Calculated properties

Crystal	Symmetry	System	Functional	Remark	Computed smallest direct gap [eV]
Al5P2As3	I-4m2	-1% biaxial strain in the (110) plane	DFT (PBEsol)	-	1.351
rhombohedral Al4C3	R-3m	-	RS-DDH	-	2.882
CuZn$_{2}$AlS$_{4}$	I-4, No. 82	-	DFT (PBEsol)	-	1.689
ordered SnS$_{0.25}$Se$_{0.25}$Te$_{0.5}$	R3m, No. 160	biaxially strained by +3.6% in the (11-20) plane, cell otherwise fixed	HSE06 hybrid DFT	doubtful: the cells may differ in a second way, such as a distortion that only some of them made, so their differences needn't come from the stated change	0.667
ordered Cd$_{0.25}$Zn$_{0.25}$Hg$_{0.5}$S$_{0.25}$Te$_{0.75}$	Amm2, No. 38	biaxially strained by -0.8% in the (001) plane	B3PW91	-	1.008
normal spinel MgAl$_{2}$O$_{4}$	-	biaxially strained by -0.8% in the (111) plane	DFT-LDA	-	5.426
In$_{4}$Ga$_{2}$P$_{3}$As$_{3}$	P3m1, No. 156	at 4 GPa	DFT-LDA	-	0.194
SrCaNCl	R-3m, No. 166	-	evGW@r2SCAN	-	3.941
SrYCuS$_{3}$	Cmcm, No. 63	-	DFT-LDA	-	1.360
CsPd2H	Fd-3m	-	HSE06 hybrid DFT	-	2.070
ordered MgS$_{0.2}$Se$_{0.2}$Te$_{0.6}$	R3m, No. 160	-0.8% uniaxial strain parallel to [0001]	RS-DDH+SOC	-	2.744
LiYAuIn	F-43m, No. 216	-	HSE06 hybrid DFT	-	1.252
TeSe$_{2}$	C2, No. 5	-	HSE06+D3(BJ)	-	1.108
ordered PbSe$_{0.2}$Te$_{0.8}$	C2/m, No. 12	biaxially strained by +2% in the (010) plane	DFT-LDA	-	0.583
Ba3Mg2Cu2As4	P-3m1	-	GW (G0W0 from r2SCAN)	-	1.095
Mg2HfO4	C2/m	-	OFR2	-	3.945